Calculations on the (1 1 0) surface plane of Al2SiTe (I-42d, tetragonal) (14.7 Å thick film) with optB88-vdW (remark: doubtful: it includes the strain energy of another functional's geometry) yield a surface energy σ of 0.82 J/m2.
Calculations on the (0 0 1) surface plane of In2NiCa (Cmcm, orthorhombic) (15.0 Å thick film) with r2SCAN+rVV10 (remark: doubtful: it includes the strain energy of another functional's geometry) yield a surface energy σ of 1.36 J/m2.
With PET-OMat-S (machine-learned potential), we obtain for the (0 1 0) surface plane of Ga5NiSc6 (Cmmm, orthorhombic) (13.9 Å thick film) a surface energy σ of 1.06 J/m2.
Calculations on the (11-20) surface plane of LaMg8Sb6 (R-3, rhombohedral) (8.1 Å thick film) with PBEsol yield a surface energy σ of 0.75 J/m2.
Calculations on the (0 1 0) surface plane of AlGa2B2P5 (Cm, monoclinic) (3.5 Å thick film) with r2SCAN+D4 yield a surface energy σ of 0.86 J/m2.
Calculations on the (001) surface of YNiIn2 (Cmcm) (3.6 Å film) with HSE06 (remark: doubtful: it includes the strain energy of another functional's geometry) yield a surface energy σ of 1.39 J/m2.
With HISS, we obtain for the (1 1 0) surface plane of AgAsO3 (C2/m, monoclinic) (8.2 Å thick film) (remark: doubtful: it includes the strain energy of another functional's geometry) a surface energy σ of 0.49 J/m2.
With PET-MAD-S 1.6 (machine-learned potential), we obtain for the (1 1 0) surface plane of In2CuPd3 (P4/mmm, tetragonal) (9.2 Å thick film) a surface energy σ of 1.00 J/m2.
Calculations on the (001) surface of YbNi4As2 (P42/mnm) (5.5 Å film) with PBEsol yield a surface energy σ of 1.77 J/m2.
Calculations on the (1 0 0) surface plane of MgCaGe (Pnma, orthorhombic) (18.5 Å thick film) with MS-PBEl (remark: doubtful: it includes the strain energy of another functional's geometry) yield a surface energy σ of 0.83 J/m2.
Calculations on the (0 1 0) surface plane of Sn5Ag (Cmmm, orthorhombic) (7.3 Å thick film) with LDA (remark: doubtful: it includes the strain energy of another functional's geometry) yield a surface energy σ of 0.50 J/m2.
Calculations on the (1 1 0) surface plane of ordered GaP0.5Sb0.5 (I-42d, tetragonal) (8.2 Å thick film) with PBEsol+D3(BJ) (remark: doubtful: it includes the strain energy of another functional's geometry) yield a surface energy σ of 0.98 J/m2.
Calculations on the (11-20) surface plane of ZnAgPt2Sc4 (R-3m, rhombohedral) (4.7 Å thick film) with AM05 (remark: doubtful: it includes the strain energy of another functional's geometry) yield a surface energy σ of 1.38 J/m2.
With r2SCAN+D3(BJ)-ATM, we obtain for the (1 0 0) surface plane of InZnNO (Pca21, orthorhombic) (5.9 Å thick film) a surface energy σ of 1.26 J/m2.
With HSE12, we obtain for the (1 1 0) surface plane of TiWO4 (I41md, tetragonal) (7.1 Å thick film) (remark: doubtful: it includes the strain energy of another functional's geometry) a surface energy σ of 0.81 J/m2.
With HSE06, we obtain for the (0 1 0) surface plane of NiTi2 (Cmcm, orthorhombic) (8.6 Å thick film) (remark: doubtful: it includes the strain energy of another functional's geometry) a surface energy σ of 2.47 J/m2.
Calculations on the (11-20) surface plane of Al2NiSr (R-3m, rhombohedral) (6.3 Å thick film) with r²SCAN yield a surface energy σ of 1.15 J/m2.
Calculations on the (001) surface of Pt6Ni2Al (C2/m) (7.7 Å film) with r²SCAN yield a surface energy σ of 2.31 J/m2.
Calculations on the (0 1 0) surface plane of Au2TlRbI4 (I222, orthorhombic) (12.8 Å thick film) with PET-MAD-S 1.6 (machine-learned potential) yield a surface energy σ of 0.11 J/m2.
With r²SCAN, we obtain for the (1 0 0) surface plane of NaO2Cl (C2/c, monoclinic) (14.5 Å thick film) a surface energy σ of 0.25 J/m2.
Calculations on the (11-20) surface of VFeSb (P63/mmc) (8.7 Å film) with PBEsol (remark: doubtful) yield a surface energy σ of 1.17 J/m2.
Calculations on the (1 1 0) surface plane of NiSc (Pm-3m, cubic) (4.4 Å thick film) with LDA yield a surface energy σ of 1.45 J/m2.
With LDA, we obtain for the (101) surface of TiZn (P4/mmm) (13.5 Å film) (remark: doubtful: it includes the strain energy of another functional's geometry) a surface energy σ of 2.05 J/m2.
Calculations on the (100) surface of RuB (I41md) (8.5 Å film) with rMS-RPBEl (remark: doubtful: it includes the strain energy of another functional's geometry) yield a surface energy σ of 3.24 J/m2.